We ran MACE-MPA-0 (machine-learned potential) on the (10$\bar{1}$0) surface of hexagonal Sc$_3$CoAl$_3$Sn$_2$ [No. 189] (slab thickness = 18.0 Å) and found that its surface energy σ is 1.01 J/m².